Computed values

crystal	case	theory	remark	Y 3d5/2 BE shift from the substrate signal [eV]	ΔBE_initial(Y 3d5/2) vs. substrate peak [eV]	ΔBE_final(Y 3d5/2) vs. substrate peak [eV]
uncovered (111) face of Y2O3 in its bixbyite form	surface Y atom (bonded to 5 O, and to O of the adsorbate; 1.0 Å below the adsorbate-free surface's top heavy atom) beside intact adsorbed MoO2Cl2, surface concentration Γ = 0.52 nm⁻²	r²SCAN ΔSCF on r²SCAN+rVV10 geometries	its lab check passed, but had no case like this; partly dissociated, with a bond stretched by over 18%; at best metastable, as a reacted form is lower; less sure for a transition metal in a compound	0.49	0.43	0.06